PBEsol gives the (110) surface of Nb2Au3 [I4/mmm] (4.1 Å film) a surface formation energy of 1.9 J m⁻². LDA gives monoclinic BaCuSn [C2/m, #12] a lowest zone-center optical phonon frequency (negative if imaginary) of 38.04 cm⁻¹. PET-MAD-S 1.6 (machine-learned potential) gives P substituting for C (6-fold site) in Al8C3N4 [R-3m] (1 in 9) a substitution energy E_sub of 2.1 eV. r2SCAN predicts that W replacing Mn (WMn) (next to 3 Hf, 6 Mn and 3 Ti) in trigonal HfTi2Mn8Zn [P3m1, #156] (x_W = 4.17%) has a mean density of states in a window of roughly ±0.4 eV centred on EF of 1.035 states/eV per atom.